DFT results

Compound; Symmetry; System; Functional; Result
rhombohedral perovskite LaCuO3; -; (12-32) face; r²SCAN+rVV10; surface energy 1.68 J/m2
CePdSn; No. 189; -; r2SCAN; bulk modulus 89 GPa
RbK2ScV2O8; No. 164; -; r2SCAN; volume 15.5 Å³/atom
Ag2HgSiTeSe3; No. 8; neutral vacancy on the silver sublattice (V_Ag), Ag-rich; r²SCAN+rVV10; defect formation energy 0.10 eV
BaTi6O13; No. 2; substitutional antimony on the titanium site (Sb_Ti); the study of a defect in HSE06 (with r²SCAN's lattice and size correction); "defect's donor level by HSE06, below the conduction-band bottom 0.70 eV; defect's acceptor level by HSE06, above the valence-band top 4.02 eV; defect's deepest level by HSE06, from the nearer band edge 0.70 eV"
TiVMoTe4; No. 8; -; r2SCAN; computed least direct gap 0.17 eV
Hf5O2; No. 15; (20-1) face; r²SCAN+rVV10; work function 4.35 eV
Ta2Mo3Si; No. 194; -; r²SCAN+rVV10; energy of formation -0.23 eV/atom
Cu6CdO8; Fm-3m; (110) surface; r2SCAN; surface energy 0.86 J/m2
ZrFeGe2; No. 55; -; r2SCAN; "density 7.64 g/cm³; energy above competing phases 9 meV/atom; cohesive energy 5.01 eV/atom; states at Fermi level 0.46 per eV per atom"
C4H6O3; No. 14; -; HSE06; computed band gap 7.84 eV
KNa2Sb; No. 225; (331) face; r²SCAN+rVV10; surface energy 0.45 J/m2
ZnBeTe2; No. 122; (102) face; r²SCAN+rVV10; surface energy 0.50 J/m2
ZrTi3; No. 194; (10-12) face; r2SCAN; surface energy 2.10 J/m2
CuAl31Bi16Sb16; No. 5; -; r²SCAN+rVV10; energy of formation -0.08 eV/atom
Sr3HgV12O32; No. 12; -; r²SCAN+U; volume 13.9 Å³/atom